HSE06 run on alpha-Al2O3 (R-3c, no. 167), O–O complex (O_i–O_i), charge +2, spin 1, about C1 symmetry, nucleus: Al with 6 O at 1.83 to 2.00 Å, 1.86 Å from the atom with the most spin finished: aluminum-27 nuclear quadrupole coupling eQV_zz/h = -2.92 MHz, EFG asymmetry parameter η = 0.76, net spin within the atom's Voronoi cell = -0.006 electrons, net s-electron spin within the atom's projector augmented-wave sphere = -0.002 electrons, net p-electron spin within the atom's projector augmented-wave sphere = -0.004 electrons, Nd↑ − Nd↓ in the atom's PAW sphere = -0.001 electrons